{"compound": "gaseous InMe(SiH3)", "system": "name: methyl(silyl)indium", "method": "ωB97X-D3(BJ)", "indium–carbon distance [Å]": 2.174, "indium–silicon distance [Å]": 2.583, "carbon–indium–silicon angle [degrees]": 122}
{"compound": "gaseous InMe(OAc)⁻", "system": "singlet, anion of: (acetato)(methyl)indium", "method": "ωB97X-D3(BJ)", "In(center)–C(ligand) distance [Å]": 2.269, "minimum center–ligand bond length r(In–O) [Å]": 2.536, "maximum centre-to-ligand In–O distance [Å]": 2.548, "θ_min(C–In–O) [degrees]": 87, "largest carbon–indium–oxygen bond angle [degrees]": 89, "O-In-O bond angle [degrees]": 52}
{"compound": "gaseous InMe3", "system": "name: trimethylindium (TMIn)", "method": "ωB97X-D3(BJ)", "In(center)–C(ligand) distance [Å]": 2.153, "minimum C-In-C angle [degrees]": 119, "widest C–In–C angle [degrees]": 121}
{"compound": "gaseous InMe2Br⁻", "system": "doublet, anion of: bromodimethylindium", "method": "ωB97X-D3(BJ)", "In(center)–C(ligand) distance [Å]": 2.211, "indium–bromine distance [Å]": 2.655, "bromine–indium–carbon angle [degrees]": 102, "C-In-C bond angle [degrees]": 113}
{"compound": "gaseous InMe2(OAc)", "system": "name: (acetato)dimethylindium", "method": "ωB97X-D3(BJ)", "In(center)–C(ligand) distance [Å]": 2.124, "In(center)–O(ligand) distance [Å]": 2.239, "C-In-C bond angle [degrees]": 141, "carbon–indium–oxygen angle [degrees]": 107, "O-In-O bond angle [degrees]": 59}
{"compound": "gaseous InMe(SH)⁻", "system": "singlet, anion of: methyl(sulfanyl)indium", "method": "ωB97X-D3(BJ)", "indium–carbon distance [Å]": 2.270, "indium–sulfur distance [Å]": 2.579, "carbon–indium–sulfur angle [degrees]": 91}
{"compound": "gaseous InMeF", "system": "name: fluoro(methyl)indium", "method": "ωB97X-D3(BJ)", "indium–carbon distance [Å]": 2.200, "indium–fluorine distance [Å]": 1.982, "carbon–indium–fluorine angle [degrees]": 111}
{"compound": "gaseous InEt(hmds)⁻", "system": "singlet, anion of: (bis(trimethylsilyl)amido)(ethyl)indium", "method": "ωB97X-D3(BJ)", "In(center)–C(ligand) distance [Å]": 2.302, "indium–nitrogen distance [Å]": 2.321, "carbon–indium–nitrogen angle [degrees]": 91}
{"compound": "exchange reaction In(CH3)3(g) + Al(C2H5)3(g) → In(C2H5)(CH3)2(g) + Al(C2H5)2(CH3)(g)", "method": "ωB97X-D3(BJ)", "newly formed In–C bond distance in product 1 [Å]": 2.16, "In–C Mayer bond order in the first product (new bond)": 0.97, "Hirshfeld atomic charge of indium in product 1 [e]": 0.59, "Al–C internuclear separation for the new bond in the second-listed product [Å]": 1.96, "Mayer bond order of the second product's new aluminum–carbon bond": 1.08, "Hirshfeld (stockholder) charge on the second product's Al atom [e]": 0.58}
{"compound": "product complex of the gas-phase protolysis InCp + HCOOH → In(HCOO) + CpH", "system": "S = 0", "method": "ωB97X-D3(BJ)", "scissile In–C bond distance [Å]": 3.06, "Mayer bond order of the In–C bond broken in the reaction": 0.23, "scissile H–O bond distance [Å]": 5.10, "Mayer bond order of the H–O bond broken in the reaction": 0.00, "separation of the indium and oxygen atoms between which the reaction forms a bond [Å]": 2.38, "MBO of the In–O bond that forms in the reaction": 0.67}
{"compound": "gaseous InMe2(NEt2)⁺", "system": "doublet, cation of: (diethylamido)dimethylindium", "method": "ωB97X-D3(BJ)", "In(center)–C(ligand) distance [Å]": 2.104, "indium–nitrogen distance [Å]": 2.261, "C-In-C bond angle [degrees]": 152, "carbon–indium–nitrogen angle [degrees]": 104}
{"compound": "gaseous InMe2(CH2SiMe3)", "system": "name: dimethyl(trimethylsilylmethyl)indium", "method": "ωB97X-D3(BJ)", "In(center)–C(ligand) distance [Å]": 2.152, "minimum C-In-C angle [degrees]": 118, "widest C–In–C angle [degrees]": 122}
{"compound": "gaseous InMeF2⁺", "system": "doublet, cation of: difluoro(methyl)indium", "method": "ωB97X-D3(BJ)", "indium–carbon distance [Å]": 2.437, "In(center)–F(ligand) distance [Å]": 1.874, "θ_min(C–In–F) [degrees]": 100, "largest carbon–indium–fluorine bond angle [degrees]": 101, "F-In-F bond angle [degrees]": 158}
{"compound": "gaseous InMeCl", "system": "name: chloro(methyl)indium", "method": "ωB97X-D3(BJ)", "indium–carbon distance [Å]": 2.192, "indium–chlorine distance [Å]": 2.366, "carbon–indium–chlorine angle [degrees]": 112}
{"compound": "gaseous InMe(NiPr2)⁺", "system": "singlet, cation of: (diisopropylamido)(methyl)indium", "method": "ωB97X-D3(BJ)", "In(center)–C(ligand) distance [Å]": 2.072, "indium–nitrogen distance [Å]": 1.936, "carbon–indium–nitrogen angle [degrees]": 180}
{"compound": "exchange reaction In(CH3)3(g) + SiCl4(g) → In(CH3)2Cl(g) + SiCl3CH3(g)", "method": "ωB97X-D3(BJ)", "bond length r(In–C) (reactant 1, reacting bond) [Å]": 2.15, "In-C Mayer BO (reacting bond, reactant 1)": 1.03, "Hirshfeld atomic charge on indium in reactant 1 [e]": 0.60, "R_Si–Cl (reacting bond in reactant 2) [Å]": 2.02, "MBO(Si–Cl) for the reacting bond in the second reactant": 1.25, "Hirshfeld atomic charge q(Si) in the second reactant [e]": 0.34}
{"compound": "gaseous InMe2", "system": "name: dimethylindium", "method": "ωB97X-D3(BJ)", "In(center)–C(ligand) distance [Å]": 2.184, "C-In-C bond angle [degrees]": 118}
{"compound": "gas-phase ligand exchange InCp + Al(CH3)3 → In(CH3) + Al(CH3)2Cp", "method": "ωB97X-D3(BJ)", "bond length r(In–C) (reactant 1, reacting bond) [Å]": 2.59, "In-C Mayer BO (reacting bond, reactant 1)": 1.35, "Hirshfeld atomic charge on indium in reactant 1 [e]": 0.23, "R_Al–C (reacting bond in reactant 2) [Å]": 1.96, "MBO(Al–C) for the reacting bond in the second reactant": 1.05, "Hirshfeld atomic charge q(Al) in the second reactant [e]": 0.59}
{"compound": "gaseous InEt3", "method": "PBE0-D3(BJ)", "In-L bond length (L bound through C) [Å]": 2.179, "intrinsic atomic orbital (IAO) charge of the central In atom [e]": 0.94, "q(In) of the central atom from Bader analysis [e]": 1.20}
{"compound": "gaseous In(vinyl)", "system": "name: vinylindium", "method": "ωB97X-D3(BJ)", "In(center)–C(ligand) distance [Å]": 2.211}
{"compound": "the product complex of the gas-phase ligand exchange In(CH3)3 + BCl3 → In(CH3)2Cl + BCl2CH3", "system": "singlet", "method": "ωB97X-D3(BJ)", "scissile In–C bond distance [Å]": 3.95, "Mayer bond order of the In–C bond broken in the reaction": 0.00, "scissile B–Cl bond distance [Å]": 1.97, "Mayer bond order of the B–Cl bond broken in the reaction": 0.82, "separation of the indium and chlorine atoms between which the reaction forms a bond [Å]": 2.58, "MBO of the In–Cl bond that forms in the reaction": 0.43}
{"compound": "gaseous InMe(OEt)", "system": "name: ethoxo(methyl)indium", "method": "ωB97X-D3(BJ)", "In(center)–C(ligand) distance [Å]": 2.183, "indium–oxygen distance [Å]": 2.009, "carbon–indium–oxygen angle [degrees]": 110}
{"compound": "gaseous InMe2(iBu)", "system": "name: isobutyldimethylindium", "method": "ωB97X-D3(BJ)", "In(center)–C(ligand) distance [Å]": 2.161, "minimum C-In-C angle [degrees]": 118, "widest C–In–C angle [degrees]": 125}
{"compound": "gaseous InMe⁺", "system": "doublet, cation of: methylindium", "method": "ωB97X-D3(BJ)", "indium–carbon distance [Å]": 2.344}